According to PBEsol+U, Ba2TiSnO6 [Amm2] (+2.4% uniaxial strain along [001]) has a mean electron mass of 0.36 electron masses.